First-principles data

ScGaN2 (R-3m), neutral oxygen in an interstitial position (O_i), 28-atom cell, from the pure elements by MACE-MPA-0 (machine-learned potential) -> formation energy E_f 0.81 eV
Cd2SeTe (P2), neutral tellurium on the selenium site (Te_Se) (site 2 of 2), 24-atom cell, from the pure elements by r²SCAN -> formation energy E_f 0.42 eV
molybdenum ditelluride, neutral molybdenum on the tellurium site (Mo_Te) in a sheet, 36-atom cell, Mo-rich by PET-OMat-S (machine-learned potential) -> formation energy E_f 3.73 eV
rock-salt InP (Fm-3m), neutral In vacancy, 32-atom cell, In-rich by GGA-PBEsol -> formation energy E_f 2.04 eV
W2Mo2S5Se3 (P3m1), neutral S vacancy (site 5 of 5), 36-atom cell, from the pure elements by r2SCAN+D3(BJ) -> formation energy E_f 3.68 eV
PbCdSeTe (R3m), neutral lead vacancy (V_Pb), 28-atom cell, from the pure elements by PET-OMat-S (machine-learned potential) -> formation energy E_f 1.54 eV
Na6AuCuO4 (Cmmm), neutral sodium vacancy (V_Na) (site 2 of 4), 48-atom cell, from the pure elements by GGA-PBE -> formation energy E_f 2.40 eV
CsAgF3 (I4/mcm), neutral cesium vacancy (V_Cs), 30-atom cell, from the pure elements by DFT-LDA (remark: doubtful: it includes the strain energy of another functional's geometry) -> formation energy E_f 5.77 eV
ScAl5N6 (R3), neutral nitrogen vacancy (V_N) (site 2 of 4), 24-atom cell, from the pure elements by GGA-PBE -> formation energy E_f 4.76 eV
platinum diselenide, neutral selenium vacancy (V_Se) in a sheet, 36-atom cell, Pt-rich by PET-MAD-S 1.6 (machine-learned potential) -> formation energy E_f 1.81 eV
2H-ScCuO2, neutral copper vacancy (V_Cu), 32-atom cell, from the pure elements by SevenNet-l3i5 (machine-learned potential) -> formation energy E_f 0.56 eV
hcp ruthenium, neutral ruthenium self-interstitial (Ru_i), 36-atom cell, from the pure elements by GFN1-xTB (tight binding) -> formation energy E_f 7.25 eV
ScAl3C3 (P63/mmc), neutral hydrogen in an interstitial position (H_i), 56-atom cell, from the pure elements by GGA-PBE -> formation energy E_f 0.58 eV
Hf2SnSiO8 (I-4m2), neutral Hf vacancy (8-fold site), 24-atom cell, from the pure elements by optB88-vdW -> formation energy E_f 18.36 eV
WVS2Se2 (P3m1), neutral tungsten vacancy (Vac_W), 24-atom cell, from the pure elements by r2SCAN+rVV10 (remark: doubtful: it includes the strain energy of another functional's geometry) -> formation energy E_f 5.50 eV
Rh2O3(III)-type indium(III) oxide, neutral indium vacancy (V_In) (site 1 of 2), 40-atom cell, O-rich by GGA-PBEsol -> formation energy E_f 4.86 eV
Zr3TiN4 (Pmmm), neutral hydrogen in an interstitial position (H_i), 32-atom cell, from the pure elements by GGA-PBE -> formation energy E_f 1.52 eV
ε-nickel nitride, neutral nickel vacancy (V_Ni), 24-atom cell, Ni-rich by GGA-PBEsol -> formation energy E_f 1.01 eV
InAlN2 (P3m1), neutral Al vacancy, 36-atom cell, from the pure elements by MACE-MPA-0 (machine-learned potential) -> formation energy E_f 7.96 eV
W2GeSi3 (Amm2), neutral silicon vacancy (V_Si) (next to 3 Ge, 2 Si and 5 W), 36-atom cell, from the pure elements by r2SCAN+D3(BJ) (remark: doubtful: it includes the strain energy of another functional's geometry) -> formation energy E_f 2.39 eV
orthorhombic vanadium(V) oxide (Pmmn), neutral vanadium vacancy (Vac_V), 28-atom cell, V-rich by PBE+D3(BJ) (remark: doubtful) -> formation energy E_f 10.70 eV
phi-AgIn2, neutral indium on the silver site (In_Ag), 24-atom cell, Ag-rich by GGA-PBEsol (remark: doubtful: it includes the strain energy of another functional's geometry) -> formation energy E_f 0.24 eV
Ti2OSSe (P-6m2), neutral sulfur vacancy (V_S) (6-fold site), 30-atom cell, from the pure elements by PET-OMAD-S (machine-learned potential) (remark: doubtful: it includes the strain energy of another functional's geometry) -> formation energy E_f 4.29 eV
LuRu2Si2 (I4/mmm), neutral Lu-on-Ru antisite, 25-atom cell, from the pure elements by r²SCAN (remark: doubtful: it includes the strain energy of another functional's geometry) -> formation energy E_f 2.63 eV
Al3As2Sb (P3m1), neutral antimony vacancy (V_Sb) (site 2 of 2), 36-atom cell, from the pure elements by GGA-PBE -> formation energy E_f 2.73 eV
Fe5Co3 (Im-3m), neutral iron vacancy (V_Fe) (next to 8 Fe), 32-atom cell, Co-rich by PET-OMat-S (machine-learned potential) -> formation energy E_f 1.59 eV
WMoTe4 (P-6m2), neutral tungsten vacancy (V_W), 24-atom cell, from the pure elements by rev-vdW-DF2 -> formation energy E_f 1.96 eV
MoCr2Si6 (C222), neutral Si vacancy (next to 2 Cr, 3 Mo and 5 Si), 36-atom cell, from the pure elements by PET-OMat-S (machine-learned potential) -> formation energy E_f 0.83 eV
InGa2SbAs2 (P3m1), neutral hydrogen in an interstitial position (H_i), 24-atom cell, from the pure elements by MACE-MPA-0 (machine-learned potential) -> formation energy E_f 0.90 eV
Na6LiAgS4 (P-1), neutral sulfur vacancy (V_S) (next to 1 Ag), 24-atom cell, from the pure elements by GGA-PBEsol -> formation energy E_f 3.34 eV
MoReSn2S8 (P3m1), neutral sulfur vacancy (V_S) (site 2 of 8), 36-atom cell, from the pure elements by PBE+D3(BJ) -> formation energy E_f 1.19 eV
YScAlN3 (Pm), neutral nitrogen vacancy (V_N) (site 3 of 6), 24-atom cell, from the pure elements by MACE-MPA-0 (machine-learned potential) -> formation energy E_f 2.95 eV